Computed values

| crystal | symmetry | system | method | Os quadrupole coupling constant [mm/s] | principal EFG component Vzz at the Os site [×10²¹ V/m²] | η of the EFG at Os |
|---|---|---|---|---|---|---|
| Na2CdOsO6 | P21/c, #14 | 189Os Mössbauer effect | r2SCAN | 0.38 | 0.54 | 0.97 |